- monoclinic Ag2B2SeS3 (space group C2, no. 5), F dopant on a S site, crystallographic site 4c, frac. coords. [0.26, 0.22, 0.35]: r2SCAN with HSE06 band edges zero-phonon line for hole capture in charge state 0 1.49 eV, relaxation energy for hole capture in charge state 0 0.48 eV, mean phonon energy ħω for hole capture at q = 0 32 meV, classical hole capture barrier from the configuration coordinate diagram (initial charge 0) 0.53 eV, luminescence band maximum for radiative capture of a hole by the defect with charge 0 1.01 eV, luminescence band width at 300 K for capture of a hole by the defect with charge 0 0.39 eV
- monoclinic Rb3Tl2I5 (space group C2/m, no. 12), O dopant on an I site, crystallographic site 2c, frac. coords. [0, 0, 0.5]: r2SCAN+rVV10 with HSE06 band edges zero-phonon line for electron capture in charge state 0 2.79 eV, lattice reorganization energy λ (e⁻ capture, initial q = 0) 0.62 eV, average vibrational quantum for electron capture by a centre of charge 0 8 meV, lower bound on the HR factor for electron capture at charge 0 80.5, classical ΔE_b for nonradiative electron capture at charge 0 1.92 eV, free-to-bound emission peak (radiative electron capture, initial q = 0) 2.18 eV
- trigonal LaTiSbO6 (space group P312, no. 149), (11-20)-oriented surface, outermost layer 2 O, subsurface O, from the bulk band edges: HSE06 ionization energy 8.30 eV
- CaLa2B10O19 (space group C2), (001) surface, ending in half a plane of O over O and LaBO2, from the bulk band edges: HSE06 conduction band minimum below the vacuum level 0.13 eV
- orthorhombic RuB2: r2SCAN enthalpy of formation -0.31 eV/atom
- monoclinic Ba6TeSe2S3 (space group C2/m, no. 12), (100)-oriented surface, outermost layer Ba2TeS, subsurface BaSeS, from the bulk band edges: HSE06 conduction band minimum below the vacuum level 2.36 eV
- tetragonal ordered Mg0.8Cd0.2S (space group I-4m2, no. 119), S self-interstitial: r2SCAN with HSE06 band edges number of unpaired electrons per defect of charge +1 1, number of unpaired electrons per defect of charge 0 0.00, number of unpaired electrons per defect of charge -2 0.00
- orthorhombic ZnBeTe2 (space group Pmn21, no. 31), Te self-interstitial, growth conditions most conducive to defect formation: r2SCAN+rVV10 with HSE06 band edges (remark: further charges may be stable) formation energy E_f of the defect with charge +2 for a Fermi level at the top of the valence band 3.19 eV, formation energy E_f of the defect with charge +1 for a Fermi level at the top of the valence band 3.16 eV, formation energy E_f of the defect with charge 0 for a Fermi level at the top of the valence band 3.46 eV, formation energy E_f of the defect with charge -1 for a Fermi level at the top of the valence band 5.82 eV, formation energy E_f of the defect with charge -2 for a Fermi level at the top of the valence band 8.03 eV
- orthorhombic Y2Ge3 (space group Immm, no. 71), (010)-oriented surface, outermost layer Ge, subsurface Y2Ge: r2SCAN outward displacement of the outermost Ge atoms relative to the slab centre -0.05 Å
- RbCuNpS3 (space group Cmcm): r2SCAN nearest-neighbour Cu–S distance 2.29 Å, nearest-neighbour Np–S distance 2.70 Å, nearest-neighbour Rb–S distance 3.36 Å
- monoclinic LaGaTe2 (space group P21/m, no. 11), Se dopant on a Te site, site 2e, (x, y, z) = (0.7, 0.25, 0.42), μ limit with the lowest defect E_form: r2SCAN+rVV10 with HSE06 band edges defect formation enthalpy with the Fermi energy at midgap 0.31 eV
- monoclinic C8H14N2O9Sr (space group C2/c, no. 15), (110)-oriented surface, outermost layer half a layer of O, subsurface HN: r2SCAN+rVV10 surface formation energy 0.56 J/m²